{"formula": "ordered Mg0.75Hg0.25O", "sg": "Pmn21", "xc": "DFT (r2SCAN)", "net magnetic moment μ [Bohr magnetons per atom]": 0.00}
{"formula": "Ga5AgS8", "sg": "P-42m", "xc": "DD-r2SCANH with spin-orbit coupling", "computed band gap [eV]": 2.80}
{"formula": "Sr3Pd4As4", "sg": "Pmmm", "case": "(111) surface", "xc": "DFT (r2SCAN)", "surface formation energy [J m⁻²]": 0.85}
{"formula": "PtSi64", "sg": "R-3m", "case": "(0001) slab", "xc": "DFT (r2SCAN)", "remark": "may be polar", "surface formation energy [J m⁻²]": 1.61}